DFT results

Formula, Symmetry, Functional, net magnetic moment μ [Bohr magnetons per atom]
Fe3Pt4Ga, Pmmm, DFT-PBEsol, 1.21